Q: What does HSE06 (partly with r2SCAN force constants) + T-matrix and Boltzmann transport give for an iodine dopant on a carbon site in 3C-silicon carbide (q = +1, no scattering by free electrons or holes) (remark: the same calculation in r2SCAN missed its lab check on dopants that give free carriers; the defect's scattering is probably a little low; may not be converged in the phonon mesh; from a small supercell, whose images affect the defect strongly)?
A: The lattice heat conductivity for 1 × 10¹⁷ defects per cubic centimetre at 300 K is 536 W/(m K), the lattice component of the thermal conductivity at 300 K with 1 × 10¹⁸ defects per cm³ is 509 W/(m K), the lattice heat conductivity for 1 × 10¹⁹ defects per cubic centimeter at 300 K is 396 W/(m K) and the lattice contribution to the thermal conductivity at 300 K with 1 × 10²⁰ defects per cm³ is 179 W/(m K).